DFT results

* HfPd3 (space group Pm-3m), (211) surface: DFT-r2SCAN work function 4.40 eV
* HoMgGe (space group P-62m, No. 189): DFT-r2SCAN (remark: 4f moments left out) net magnetic moment 0.29 μB/atom